Calculations on PtHfSi [F4̄3m, #216] (ε_biax = +2% in the (110) plane, all other strains zero) with PBE0@PBE yield a calculated band gap of 1.91 eV. Calculations on Ca₃Ba₂As₂O₂ [I4/mmm, #139] with PBEsol yield a mean electron effective mass of 0.55 m_e.